DFT results

compound & space group & case & functional & remark & result \\
\hline
B2 MnPd & #221 & copper at the manganese position, 1 out of 16 & DFT-HSE06 & - & substitutional energy 0.66 eV \\
CaMg$_2$PBi & #156 & beryllium at the magnesium position (4-fold site), 1 out of 18 & DFT-HSE06 & - & calculated largest eigenvalue gap in the neighborhood of the Fermi level 1.141 eV; calculated ε(lowest unoccupied) − ε(highest occupied) 1.141 eV \\
In2ZrI6 & R-3 & sheet, 3 layers & rVV10 & - & cleavage energy 0.29 J/m² \\
Si$_6$C$_5$Ge & #115 & neutral carbon vacancy defect (site 3 of 3), calculated in a cell of 48 atoms & PBEsol+D3(BJ) & doubtful: the cell's symmetry or starting geometry may have kept it from a lower structure & near-Fermi-level density of states (DOS, window half-width ≈ 0.4 eV) 0.167 states/eV per atom \\